DFT results

- SrZn5 (P6/mmm): r²SCAN shear elastic modulus 36.9 GPa, modulus of elasticity in tension 93 GPa
- SrWMoO7 (Aem2): r²SCAN shear elastic modulus 15 GPa, modulus of elasticity in tension 37 GPa
- D019 ZrNi3 (P63/mmc): GGA-PBE shear elastic modulus 70.6 GPa, modulus of elasticity in tension 186 GPa
- YOs2 (Fd-3m): r²SCAN shear elastic modulus 29.6 GPa, modulus of elasticity in tension 85 GPa
- Li4ReO5 (I4/m): r²SCAN shear elastic modulus 69.1 GPa, modulus of elasticity in tension 164 GPa
- Ni2ZnAl (Fm-3m): r²SCAN shear elastic modulus 52 GPa, modulus of elasticity in tension 141 GPa
- SrS (Pm-3m): r²SCAN+rVV10 shear elastic modulus 26 GPa, modulus of elasticity in tension 69 GPa
- Pt2ZrS4 (I41/a): r²SCAN shear elastic modulus 41 GPa, modulus of elasticity in tension 111 GPa
- Sr2VSiO6 (Fm-3m), no spin: r²SCAN shear elastic modulus 137 GPa, modulus of elasticity in tension 338 GPa
- LuIr3Be2 (P6/mmm): r²SCAN shear elastic modulus 70 GPa, modulus of elasticity in tension 187 GPa
- TlAgI2 (I4/mcm): r²SCAN+rVV10 shear elastic modulus 10 GPa, modulus of elasticity in tension 26 GPa
- Cu2GaAlS4 (I-4): r²SCAN shear elastic modulus 39 GPa, modulus of elasticity in tension 101 GPa